{"compound": "Mg₁₄CrVO₁₆", "space_group": "#123", "method": "r²SCAN+U", "magnitude of the V quadrupole coupling constant [MHz]": 1.95, "highest V NQR frequency [MHz]": 0.419}
{"compound": "CuSnH2F8", "space_group": "P-1", "method": "r²SCAN+rVV10 shifted to the HSE06 gap", "refractive index n at 45° from [100] (λ = 589 nm)": 1.40, "refractive index at 589 nm in another direction 45° from the a axis": 1.45, "n(589 nm) at 46° from c": 1.49}